{"compound": "β-Si₃N₄(0001), rearranged from the bare surface, with 3 O substituted for 2 N at 4.0 places per nm²", "system": "1.50 nm² surface cell", "method": "RPBE//r²SCAN+rVV10", "remark": "a rebuilt layer, which a real surface needn't reach", "shift of the vacuum level from the unmodified surface, relative to the potential deep in the slab [eV]": 0.50}
{"compound": "gaseous GeMeCl2", "system": "name: dichloro(methyl)germanium", "method": "binary-encounter-Bethe (BEB) theory on G0W0 levels//ωB97X-D3(BJ)", "remark": "not checked against measurements", "electron-impact TICS at 10 eV [Å²]": 0.104, "electron-impact TICS at 12 eV [Å²]": 0.418, "electron-impact TICS at 15 eV [Å²]": 2.17, "electron-impact TICS at 20 eV [Å²]": 5.55, "electron-impact TICS at 30 eV [Å²]": 9.97, "electron-impact TICS at 50 eV [Å²]": 13.2}
{"compound": "Cu", "space_group": "Fm3̄m, no. 225", "system": "under (001)[110] shear, all other stress components relaxed", "method": "r²SCAN", "remark": "past the first instability in r2SCAN", "effective elastic constant of the slowest sound wave at shear strain γ = 14% [GPa]": -1.5}
{"compound": "alpha-Al2O3", "space_group": "R-3c", "system": "Zn on Al's site next to interstitial H, charge -1, spin 1/2, about C3 symmetry, nucleus: O with 4 Al at 1.88 to 1.99 Å and 1 H at 2.04 Å, 2.04 Å from the atom with the most spin, mean of 3 alike", "method": "HSE", "remark": "this charge is never the stable one", "principal component of A(¹⁷O) with the smallest absolute value [MHz]": -28.6, "¹⁷O principal hyperfine coupling constant (middle by magnitude) [MHz]": -28.6, "¹⁷O HFC principal value Aii (greatest in magnitude) [MHz]": -56.1, "core correction A1c to the ¹⁷O Fermi-contact hyperfine coupling [MHz]": 6.78}
{"compound": "tantalum nitride Ta₂N", "space_group": "P3̄1m, no. 162", "system": "Bi_N, lowest-energy inequivalent site, rich limits bounded by the elemental phases or spontaneous vacancy formation, competing compounds not considered", "method": "optB86b-vdW on r²SCAN geometries", "remark": "not checked against measurements", "heat of solution of bulk bismuth at the Ta-rich limit [eV]": 8.93, "heat of solution of bulk bismuth at the N-rich limit [eV]": 12.02}
{"compound": "gas-phase ligand-exchange reaction Ti(CH₃)Cl₃ + SiCl₄ → TiCl₄ + SiCl₃CH₃", "method": "PW6B95-D3(BJ)//ωB97X-D3(BJ)", "remark": "not checked against measurements", "H(products) − H(reactants) at 298 K [kJ/mol]": -86.5}
{"compound": "zinc-blende GaAs", "space_group": "F-43m", "system": "B on Ga's site next to a vacancy of Ga, charge -2, spin 1/2, about Cs symmetry, nucleus: Ga with 4 As at 2.44 to 2.50 Å, 2.5 Å from the atom with the most spin, mean of 2 alike", "method": "PBEsol on HSE06 geometries", "remark": "the isotropic part lacks core polarization", "⁶⁹Ga isotropic hyperfine coupling [MHz]": -18.5, "⁶⁹Ga anisotropic hyperfine parameter b (A∥ = a + 2b) [MHz]": 3.18}
{"compound": "Rh", "space_group": "Fm3̄m, no. 225", "system": "cleavage fracture on a (111) plane decorated with P_Rh substitutional defects, 4.0 P atoms/nm² (1 per 4 primitive surface cells), charge-neutral supercell, cleaved between atomic layers 2.19 Å apart", "method": "PBEsol on rescaled r²SCAN geometries", "remark": "the same calculation in r2SCAN missed its lab check", "change in relaxed ideal work of fracture per P atom (energy at the new surface minus that in the bulk, negative if embrittling) [eV]": -1.29, "relative change in relaxed work of separation with respect to the pure crystal [%]": -17.1}
{"compound": "β-ZrF₄(100) plus one ZrF₄ formula unit", "system": "reaction ZrBr3* + F* + SiBr4(g) → ZrBr4* + SiFBr3(g) at the added Zr atom (originally bonded to 6 F), 1.54 nm² surface cell", "method": "HSE06-D3(BJ)//r²SCAN+rVV10", "remark": "not checked against measurements; a state may be metastable", "reaction energy for uptake of the ligand [eV]": -0.08}
{"compound": "Zr(CH3C(CH2)CH3)F3 adsorbed on Al-terminated D023-ZrAl3(110)", "method": "rev-vdW-DF2", "remark": "this method missed its lab check", "reaction energy to form it from solid zirconium and gaseous CH₄, HF and H₂ [eV]": -4.08}
{"compound": "molybdenum silicide Mo₃Si", "space_group": "Pm3̄n, no. 223", "system": "Au_Si", "method": "r²SCAN", "remark": "not checked against measurements", "defect formation energy of dissolved Au, chemical potentials fixed by bulk Au and bulk Si [eV]": 1.99}
{"compound": "cubic Y₂O₃", "system": "V_O-Ge_Y pair, charge -1, on the Y site with 6 O at 2.25 to 2.33 Å, atom: Y with 5 O at 2.13 to 2.38 Å, 2.4 Å from the defect", "method": "r²SCAN", "net Bader charge on Y in the ground state [e]": 2.14, "shift in the QTAIM atomic charge of Y from its value in the defect-free crystal [e]": -0.06}
{"compound": "A-type La₂O₃", "system": "Si_La-Ge_La pair, in the q = 0 charge state", "method": "r²SCAN", "remark": "such values missed their lab check", "O 1s EB(defective) − EB(pristine) in the initial-state picture for an atom 4.4 Å from the defect centre [eV]": -0.40, "O 1s EB(defective) − EB(pristine) in the initial-state picture for an atom 4.5 Å from the defect centre [eV]": -0.35, "O 1s EB(defective) − EB(pristine) in the initial-state picture for an atom 4.7 Å from the defect centre [eV]": -0.02, "O 1s EB(defective) − EB(pristine) in the initial-state picture for an atom 5.6 Å from the defect centre [eV]": -0.36}
{"compound": "reaction Al(CH3CH(CH2)CH3)* + H* → Al* + CH3CH(CH3)CH3* on Al/Cu-terminated η2-CuAl(001) (axes b < c < a)", "method": "r²SCAN+rVV10//rev-vdW-DF2", "remark": "the same calculation in rev-vdW-DF2 missed its lab check; a lower minimum lies just before the saddle", "activation energy relative to the separately adsorbed reactants [eV]": 1.19}
{"compound": "Si dangling bond backed by three C near the nitrided SiO₂/4H-SiC interface on the polar faces", "system": "0.7 Å into the 4H-SiC from interface 1, the Si face, (0001), of 4H-SiC against nitrided SiO2, total charge +1, reaction: Si-H → bare Si + H on a nearby anion", "method": "HISS", "remark": "one path at one site in one model; the same calculation in HSE06 missed its lab check", "energy of the transition state relative to the neutral passivated site alone and a hole at the valence edge of 4H-SiC [eV]": 1.29, "energy of the final state relative to the neutral passivated site alone and a hole at the valence edge of 4H-SiC [eV]": 0.13}
{"compound": "SiH₂N(CH₃)₂ adsorbate on the silicon-terminated (111) face of C54-structured TiSi₂ already covered by 8.8 additional silicon atoms per square nanometer", "system": "surface cell area 1.36 nm²", "method": "rev-vdW-DF2", "shortest silicon-silicon bond from adsorbate to surface [Å]": 2.38, "C–N bond distance in the adsorbate [Å]": 1.46, "N–Si bond distance in the adsorbate [Å]": 1.72, "Si–H bond distance in the adsorbate [Å]": 1.49}
{"compound": "OSG (SiCOH) with one methyl group per Si atom (modeled as Si₂₂C₂₂O₃₃H₆₆)", "system": "reaction Si-CH3 + HBr → Si-Br + CH4 of one molecule with one Si-CH3 bond, at one 1.84 Å bond picked as typical, with the attacked Si bonded to O at 1.62, O at 1.63, O at 1.63 and C at 1.84 Å, and the leaving C to 3 H and 1 Si at angles of 111°, 111° and 111° to the bond, with the molecule beside it, before it reacts", "method": "r²SCAN+rVV10", "remark": "the glass is a bond-switching model", "Si(attacked)–C(leaving) distance [Å]": 1.83, "distance of the molecule's bromine atom from the attacked silicon atom [Å]": 5.38, "separation of the migrating hydrogen from the molecule-derived bromine [Å]": 1.46, "distance between the leaving C and the transferred H [Å]": 4.31}
{"compound": "hafnium zirconium oxide HfZrO₄", "space_group": "Pc, no. 7", "system": "Ti_Hf-F_O pair, polar orthorhombic phase, Hf and Zr in alternate (001) planes, charge 0, spin 1/2, on the O site with 2 Hf and 1 Zr at a mean 2.11 Å, about C1 symmetry, nucleus: Hf with 7 O at 2.02 to 2.29 Å, 3.72 Å from the atom with the most spin", "method": "DD-PBE0 on HSE06 geometries", "remark": "hardly checked against measurements for such a metal; the isotropic part lacks core polarization", "Hf-177 isotropic HFCC [MHz]": -0.91, "axial part (A∥ − A_iso)/2 of the ¹⁷⁷Hf hyperfine tensor [MHz]": -0.12}
{"compound": "bare Al(111) surface", "system": "Ru atom (bonded to 4 O) of intact adsorbed RuO4, 0.91 nm⁻² coverage", "method": "RPBE ΔSCF on r²SCAN+rVV10 geometries", "remark": "not checked against measurements; at best metastable, as a reacted form is lower; less sure for a transition metal in a compound", "work-function-corrected Ru 3d5/2 binding energy shift vs. Ru with 4 bonded O neighbours in RuO₄ vapour (Φ of the adsorbate-free surface added) [eV]": -9.09}
{"compound": "Ag atom dissolved interstitially in amorphous GeSe", "system": "q = +1 e, averaged over the simulation cells", "method": "DD-PBE0 on r²SCAN geometries", "remark": "not checked against measurements; a learned potential made the glass", "Em (10 Å, from lowest-energy site) [eV]": 0.58}
{"compound": "α-cristobalite SiO2(101) with 4.9 single silanols per nm²", "system": "reaction O-AlMeCl* + OH → O-AlMe(OH)* + Cl (ligand's substitution by a radical; following O-H* + AlMe2Cl → O-AlMeCl* + CH4; the grafted Al is bonded to one O and one OH of the surface), 1.63 nm² cell", "method": "RPBE//r²SCAN+rVV10", "remark": "not checked against measurements; no saddle was found", "overall reaction barrier, maximum energy rise from any state to a subsequent state, including product desorption [eV]": 0.19}
{"compound": "InAlP2", "space_group": "P-4m2", "system": "Nb on In's site", "method": "DD-RSH-CAM", "lowest thermodynamically stable charge state [e]": -1}
{"compound": "gas-phase protolysis Cu(iPr-amd) + (CH3)3CNH2 → Cu((CH3)3CNH) + HiPr-amd", "system": "HiPr-amd: N,N'-diisopropylacetamidine, iPr-amd: N,N'-diisopropylacetamidinate", "method": "ωB97M-V//ωB97X-D3(BJ)", "remark": "this method missed its lab check on transition metals' reaction enthalpies", "H(products) − H(reactants) at 298 K [kJ/mol]": 69.0, "ΔGr at 1 bar and 100 °C [kJ/mol]": 62.2, "ΔGr at 1 bar and 200 °C [kJ/mol]": 60.4, "ΔGr at 1 bar and 300 °C [kJ/mol]": 58.6, "ΔGr at 1 bar and 400 °C [kJ/mol]": 56.8}
{"compound": "substrate-free film of 7 cation layers cut parallel to (0001) from a wurtzite-type GaN crystal (P63mc)", "system": "2×2 surface cell, positive face with 3 OH⁻ added, negative face with 3 H⁺ added, 1 Al replacing Ga per 35 Å² cell, located in the negative face's outermost cation layer", "method": "LDA on r²SCAN+rVV10 geometries", "remark": "not checked against measurements", "solution energy (taking up wurtzite AlN and giving off wurtzite GaN) [eV per Al]": 0.066}